Within r2SCAN meta-GGA, Mn2FeAl [P4mm] is found to have an interband ε2 (0.5 eV) of 64, an interband ε2 (0.75 eV) of 43, an interband ε2 (1 eV) of 37, an interband ε2 (1.25 eV) of 30, an interband ε2 (1.5 eV) of 24 and an interband ε2 (2 eV) of 21.